## the reaction C6H6* + O* → cyclo[CCHCHCHCHCH]* + OH* on Ir(211)
r2SCAN+rVV10//rev-vdW-DF2 results
remark: the same calculation in rev-vdW-DF2 missed its lab check
E_a relative to separately adsorbed reactants: 1.80 eV

## electron-induced ion-pair dissociation of gaseous SiCl₂(OSiH₃) into the SiCl₂⁻ anion and a rearranged SiH₃O⁺ cation
B2GP-PLYP-D3(BJ)//ωB97X-D3(BJ) results
remark: not checked against measurements
E_th (thermochemical, 0 K): 8.85 eV

## a-GaZnO (Ga:Zn = 1:1), O atom (neighbours Ga at 1.88 Å (which has 4 O), Zn at 1.93 Å (4 O), Ga at 1.96 Å (5 O)), defect-free, melt-quenched sample 1
r2SCAN ΔSCF results
remark: not checked against measurements; a learned potential made the glass
ΔBE(O 1s) relative to the O mean in the defect-free film: -0.15 eV

## gaseous Li(MeCp), name: (methylcyclopentadienyl)lithium
ωB97M-V//ωB97X-D3(BJ) results
C 2p character of the vertically ionized orbital: 94 %
H 1s character of the vertically ionized orbital: 4 %
root-mean-square (RMS) radius of the orbital from which the electron is removed in vertical ionization: 1.8 Å

## gaseous HfCl(OMe)3⁺, doublet, cation of: chlorotrimethoxohafnium
ωB97X-D3(BJ) results
lowest Hirshfeld spin population among the individual methoxo ligands: 0.02
highest Hirshfeld spin population among the individual methoxo ligands: 0.96

## low-density a-InGaZnO₄ (ρ = 4.75 g/cm³), O atom (neighbours Ga at 1.85 Å (which has 4 O), Zn at 1.91 Å (3 O), Ga at 1.92 Å (3 O); 3.1 Å from the defect) at an O vacancy (charge +1; the missing O was bonded to 1 Ga and 2 Zn; nearest metals Ga at 1.8 Å, Zn at 2.6 Å, Zn at 2.8 Å, In at 3.0 Å and Ga at 3.7 Å)
HSE06 on r2SCAN geometries results
remark: a learned potential made the glass; this form is never the stable one in HSE06
integrated s spin density within the atom's PAW sphere: 0.011 electrons
l = 1 projected spin population in the atom's PAW augmentation sphere: 0.063 electrons

## clean tungsten (110) surface, MoO2Cl2 adsorbed on a full inhibitor layer of dichlorodimethylsilane (bound by SiMe2Cl2 → SiC2H6* + 2 Cl*; 2.0 per nm²), less one molecule per cell,, 1.48 nm² of surface per supercell
optB88-vdW//r2SCAN+rVV10 results
remark: not checked against measurements
molecular ΔE_ads (negative for binding): -4.39 eV

## substitutional Ga at a site 4.6 Å below the Mo(100) surface
r2SCAN+rVV10 on rescaled rev-vdW-DF2 geometries results
remark: the same calculation in rev-vdW-DF2 missed its lab check on pure metals; run without spin, though it may be magnetic
substitution energy of Ga for Mo (Ga referenced to gas-phase GaH₃ minus 3/2 H₂, Mo to solid Mo): -1.32 eV

## tetragonal Hf₀.₇₅Zr₀.₂₅O₂ in P42/nmc with non-compensating O vacancies at 4.69% of the O sites, cell and ions relaxed to zero stress, single Hf₂₄Zr₈O₆₁ SQS cell
DFT-r2SCAN results
remark: not checked against measurements
shortest pseudocubic lattice parameter: 5.068 Å
intermediate pseudocubic lattice constant: 5.074 Å
largest pseudocubic lattice parameter: 5.197 Å

## Si dangling bond (back-bonded to two Ge and one Si) near the HfO₂/SiO₂/Si₀.₇₅Ge₀.₂₅(001) interface with Si₀.₇₅Ge₀.₂₅ strained to Si, 0.6 Å into the Si0.75Ge0.25 from interface 4, the lower (001) face of Si0.75Ge0.25 against SiO2, total charge +1, reaction: Si-H + H in a bond of the channel → bare Si + H2
r2SCAN + transition-state theory with a kT/h prefactor results
remark: one path at one site in one model; a lower spin state wasn't relaxed; the same calculation in HSE06 missed its lab check
lg(k_f/s⁻¹), ZPE-corrected, at 125 °C: 4.2
lg(k_f/s⁻¹), ZPE-corrected, at 400 °C: 8.0
log10 k_−1 (k_−1 in s⁻¹, reverse step, ZPE-corrected) at 125 °C: 8.5
log10 k_−1 (k_−1 in s⁻¹, reverse step, ZPE-corrected) at 400 °C: 10.5

## the gas-phase dissociation Se(iPr)Cl⁻ → SeCl + iPr⁻
ωB97M-V//ωB97X-D3(BJ) results
remark: not checked against measurements
energy of dissociation at 0 K: 4.27 eV

## w-GaN with 50% Sc on the cation sublattice, ordered as complete columns parallel to c, fully relaxed Ga₂₄Sc₂₄N₄₈ supercell, single-domain
r2SCAN+rVV10 results
remark: not checked against measurements
elastic constant C11: 268 GPa
elastic constant C12: 150 GPa
elastic constant C13: 131 GPa
elastic constant C33: 177 GPa
elastic constant C44: 80 GPa

## WSF₃⁺ formation from gas-phase WSF₄ (e⁻ + WSF₄ → WSF₃⁺ + F + 2e⁻)
r2SCAN-D4//ωB97X-D3(BJ) results
remark: not checked against measurements
E_th (thermochemical, 0 K): 13.51 eV

## 180-degree domain wall lying in (110) in ferroelectric Pca21 Hf₀.₅Zr₀.₅O₂, with the tetragonal pattern reversed and the polar layers in register, cations ordered in planes that alternate along c
HSE06 on r2SCAN+rVV10 geometries results
remark: not checked against measurements
theoretical band gap (of a single domain, on the supercell's k-mesh): 5.63 eV
theoretical band gap (with the walls, on the supercell's k-mesh): 5.66 eV
VBM position relative to the single-domain VBM: -0.02 eV
conduction band edge energy referenced to the single-domain conduction band edge: 0.00 eV

## Mg on Ta's site in amorphous TaC, mean over sites
RPBE on r2SCAN geometries results
remark: not checked against measurements; a learned potential made the glass; some hops differ from the host atom's; some hops don't start from their lowest state; sites were chosen for an easy hop of the host's atom
vacancy binding energy, E_b, with a neighbouring Ta vacancy (positive if attractive): 0.20 eV

## SrCd₂ (Imma), r²SCAN geometry, a < b < c setting
DFT-r2SCAN results
ρλ along the a axis at constant λ: 19.4 ×10⁻¹⁶ Ω m²
ρλ along the b axis at constant λ: 21.7 ×10⁻¹⁶ Ω m²
product of bulk resistivity and electron mean free path for current along c, with constant mean free path: 20.2 ×10⁻¹⁶ Ω m²
product of bulk resistivity and electron mean free path ρ_0λ (constant λ, conductivity averaged over directions): 20.4 ×10⁻¹⁶ Ω m²

## alpha-Al₂O₃, complex formed by substitutional Hf on the Al site and interstitial H, charge -1, C1 but nearly C3 symmetry, local vibrational mode: the highest of 3, mainly a stretch of Hf-H
DFT-r2SCAN results
fraction of the mode's kinetic energy localized on the defect's H atom: 0.99
angle of the mode eigenvector to the crystallographic c axis at the defect's hydrogen atom: 2 degrees

## Cu₂O(100) with 5.6×10¹⁴ cm⁻² bridging OH (copper native oxide model), reaction O-H* + Ru(PhEt)(Et-chd) → O-Ru(PhEt)(Et-chd·H)* (Ru(PhEt)(Et-chd) = (1-ethyl-1,4-cyclohexadiene)(ethylbenzene)ruthenium), 1.43 nm² of surface per supercell
HSE06-D3(BJ)//r2SCAN+rVV10 results
remark: r2SCAN+rVV10 missed its lab check on barriers; a lower path may exist
ΔE_TS (vs. separated reactants): 0.70 eV

## zinc blende InAs, substitutional Fe on the In site
DFT-HSE06 results
remark: spin-orbit coupling matters here, and is left out; less sure for a partly filled d or f shell; this method missed its lab check
(1−/0) thermodynamic transition level above the valence band edge: 0.29 eV
(1−/0) thermodynamic transition level below the conduction band edge: 0.13 eV

## a single Pd adatom on monolayer MoS2, unreacted with the surface
DFT-PBEsol results
remark: the same calculation in r2SCAN+rVV10 missed its lab check
E_b = E_slab + E_atom − E_slab+atom: 2.78 eV

## Si-substituted GaN in the zinc blende structure, 6.25% of cation sites, charge-balanced by empty cation sites (2.08% of cation sites), cell and ions relaxed to zero stress, single Ga₄₄Si₃N₄₈ SQS cell
r2SCAN+rVV10 results
remark: not checked against measurements
energy relative to the wurtzite phase: 19.7 meV per formula unit

## gas-phase reaction AsH2Cl → AsH2 + Cl
r2SCAN-D4//PBE0-D3(BJ) results
bond dissociation enthalpy, ΔH_298: 305.9 kJ mol⁻¹

## Ti in place of Hf in a stack of (001) monoclinic HfO₂ between (001) Ti₃AlC electrodes, site 3.0 Å from the electrode's outer plane (interface 1), 6 O neighbours, 7.5×10¹³ /cm²
LAK results
remark: one site in one model; another form of the defect shifts it differently; only its sign was checked against measurements
electron Schottky barrier shift (positive if the effective work function rises): 0.20 eV

## cyclo[CH(SiI₃)CHCHCHCH](a) → cyclo[CH(SiI₂)CHCHCHCH](a) + I(a) step on a NbSi₂(101̄2) slab with Si termination
rev-vdW-DF2 results
remark: the surface itself rearranges; the barrier may be too low, as DFT didn't follow the whole path
d(Si–I) at the transition state for the bond being cleaved: 3.04 Å
magnitude of the imaginary vibrational wavenumber at the saddle point, slab kept rigid: 18 cm-1
Bader charge on the adsorbate in the transition state (net): -1.46 e
ZPE correction to the forward barrier: -0.02 eV